Simulation summary

GFN1-xTB (tight binding) gives SiGe (Pm, No. 6) a calculated occupied-unoccupied gap of 0.084 eV.